First-principles data

* Cs2KFeF6 (Fm-3m): r²SCAN+U main component Vzz of the EFG tensor at Cs 0.00 ×10²¹ V/m², main component Vzz of the EFG tensor at K 0.00 ×10²¹ V/m², main component Vzz of the EFG tensor at Fe 0.00 ×10²¹ V/m², main component Vzz of the EFG tensor at F 5.77 ×10²¹ V/m², η of the EFG at F 0.00
* Hf3Ta3N (Fd-3m): r2SCAN meta-GGA main component Vzz of the EFG tensor at Hf -7.94 ×10²¹ V/m², η of the EFG at Hf 0.77, Hf NQCC (absolute value) 647 MHz, highest NQR transition frequency for Hf 130 MHz, main component Vzz of the EFG tensor at N 0.55 ×10²¹ V/m², η of the EFG at N 0.00